First-principles data

Task: estimate the HSE06 hybrid DFT result for WMo₂O₆(100) surface (P4₂/mnm) (thickness t = 9.8 Å).
Answer: theoretical band gap 0.00 eV